DFT results

With r²SCAN+U, with HSE06's ε∞, we obtain for WYO$_4$ in Cmmm, no. 65 a frequency of the highest optical mode at the Γ point (LO–TO splitting included) of 859 cm-1.
Calculations on MoLuO$_4$ in C2/c, no. 15 with r²SCAN+U, with HSE06's ε∞ yield a frequency of the highest optical mode at the Γ point (LO–TO splitting included) of 845 cm-1.
Calculations on orthorhombic ferric molybdate with r²SCAN+U+rVV10, with HSE06's ε∞ yield a frequency of the highest optical mode at the Γ point (LO–TO splitting included) of 1007 cm-1 and a total hyperbolic bandwidth of 252 cm-1.
Calculations on WTaO$_5$ in C2/c, no. 15 with r²SCAN+U, with HSE06's ε∞ yield a frequency of the highest optical mode at the Γ point (LO–TO splitting included) of 994 cm-1 and a maximum principal refractive index n$_{max}$ of 2.53.
Calculations on W$_2$ZnCuO$_8$ in P1, no. 1 with r²SCAN, with HSE06's ε∞ yield a frequency of the highest optical mode at the Γ point (LO–TO splitting included) of 937 cm-1 and a birefringence Δn at zero frequency of 0.99.
With r²SCAN+U, with PBEsol+U's ε∞, we obtain for V$_7$Ba$_8$O$_{22}$ in R-3m, no. 166 a frequency of the highest optical mode at the Γ point (LO–TO splitting included) of 930 cm-1.
With r²SCAN+U, with HSE06's ε∞, we obtain for NiMnSc2O6 in P21/c a frequency of the highest optical mode at the Γ point (LO–TO splitting included) of 761 cm-1 and a maximum principal refractive index n$_{max}$ of 2.38.
Calculations on BaCo$_2$(PO$_4$)$_2$·H$_2$O in C2, no. 5 with r²SCAN+U, with HSE06's ε∞ yield a frequency of the highest optical mode at the Γ point (LO–TO splitting included) of 3681 cm-1.
Calculations on Gd$_2$SiO$_5$ (gadolinium oxyorthosilicate) in P2$_1$/c, no. 14 with r²SCAN, with HSE06's ε∞ yield a frequency of the highest optical mode at the Γ point (LO–TO splitting included) of 1053 cm-1.
Calculations on V$_3$Sc$_2$O$_8$ in C2, no. 5 with r²SCAN, with HSE06's ε∞ yield a frequency of the highest optical mode at the Γ point (LO–TO splitting included) of 818 cm-1.
With r²SCAN+U, with HSE06's ε∞, we obtain for MoV$_3$O$_6$ in R3, no. 146 a frequency of the highest optical mode at the Γ point (LO–TO splitting included) of 691 cm-1 and a birefringence Δn at zero frequency of 0.301.
Calculations on V$_2$ScO$_6$ in Cm, no. 8 with r²SCAN+U, with HSE06's ε∞ yield a frequency of the highest optical mode at the Γ point (LO–TO splitting included) of 928 cm-1 and a maximum principal refractive index n$_{max}$ of 2.51.
With r²SCAN+U, with HSE06's ε∞, we obtain for Zn2Fe3GaO8 in R-3m a frequency of the highest optical mode at the Γ point (LO–TO splitting included) of 673 cm-1 and a birefringence Δn at zero frequency of 0.397.
With r²SCAN+U, with HSE06's ε∞, we obtain for V$_2$NaO$_4$ in C2/c, no. 15 a frequency of the highest optical mode at the Γ point (LO–TO splitting included) of 692 cm-1 and a maximum principal refractive index n$_{max}$ of 3.89.
Calculations on W$_2$Y$_2$O$_7$ in C2/m, no. 12 with r²SCAN+U, with HSE06's ε∞ yield a frequency of the highest optical mode at the Γ point (LO–TO splitting included) of 788 cm-1 and a maximum principal refractive index n$_{max}$ of 2.54.
With r²SCAN, with HSE06's ε∞, we obtain for delta-gadolinium pyrosilicate in Pnma, no. 62 a frequency of the highest optical mode at the Γ point (LO–TO splitting included) of 1070 cm-1 and a width of the negative-permittivity region between 770 and 1250 cm⁻¹ of 55.5 cm-1.